Computed values

| Compound | Symmetry | Theory | Formation energy [eV per atom] |
|---|---|---|---|
| hexagonal La1 Mg1 Rh1 | P-62m, hexagonal | PBE | -0.59 |